Calculations on Ir4Bi4Se3S (R3) with HSE06 yield a volume of 20.5 Å^3/atom.
Calculations on Lu4O4H3F (Pm) with PBEsol yield a vL (polycrystal) of 4.827 km/s, a vt (polycrystal) of 2.590 km/s and a θD^el of 378.9 K.
With PBEsol, we obtain for HfAgSn (P6_3mc) a computed Eg of 0.00 eV.
Calculations on Nb3S2 (I4/mmm) with rVV10 yield a density of states N(E) averaged over approximately EF ± 0.2 eV of 0.482 states/eV per atom, an arithmetic mean of the Voigt and Reuss shear moduli of 51.16 GPa, a VRH Young's modulus of 125.2 GPa, an elastic stiffness coefficient c11 of 295.4 GPa, an elastic stiffness coefficient c12 of 96.20 GPa and an elastic stiffness coefficient c13 of 21.40 GPa.
Calculations on HfRuTiSi2 (I-4m2) with MACE-MPA-0 (machine-learned potential) yield a ΔHf of -0.71 eV per atom.
Calculations on Sr2MgZn (P4mm) with HSE06 (remark: without LO-TO splitting) yield a top zone-centre optical mode of 189 cm^-1.
Calculations on Cs2H2FCl3 (Fmm2) (-1.2% [100] uniaxial strain) with AM05 yield an E(ε) − E(0) of 0.242 meV atom⁻¹ and a σ (uniaxial, tension positive) of -0.172 GPa.
Calculations on K2LiScI2Br4 (I4/m) with r2SCAN (remark: doubtful) yield an effective mass of electrons of 2.70 mₑ.
Calculations on In4Ga2NPSb4 (Pmm2) with HSE06 (remark: doubtful: the cell and its end members may not have kept one structure) yield a ΔH_mix relative to In6NPSb4 (Pmm2) and Ga6NPSb4 (Pmm2) of 57.68 meV atom⁻¹.
Calculations on Cd4SSe2Te (Pmm2) with HISS yield a volume of 29.0 Å^3/atom.
Calculations on In5As2Sb3 (R-3m) with HSE06 yield a density of states N(E) averaged over approximately EF ± 0.2 eV of 0.476 states/eV per atom.
With PBEsol, we obtain for Sr2PdAg (R3m) a ΔHf of -0.33 eV per atom.